Calculated properties

| crystal | space group | case | method | remark | net spin moment of the cell [μB] | largest spin moment on one atom [μB] |
|---|---|---|---|---|---|---|
| AsO₄Sb | - | N_O defect (site 3 of 3) in a sheet, site fraction 1/16 | DFT (PBEsol) | - | 1 | 0.546 |
| Al₂BGa₂P₅ | Cm, no. 8 | neutral Vac_P defect (next to 3 B and 1 Ga), 30-atom supercell | PBE+D3(BJ) | doubtful | 0.089 | 0.005 |
| WO₃ (tungstic oxide) | P4̄2₁m, no. 113 | N_O defect (next to 1 W), 4.17% N doping | r2SCAN meta-GGA | - | 1 | 0.522 |
| Ba₂F₃N₃Zr₂ | P4̄m2, no. 115 | neutral Vac_N defect (6-fold site), 30-atom supercell | DFT (PBE) | - | 0.998 | 0.257 |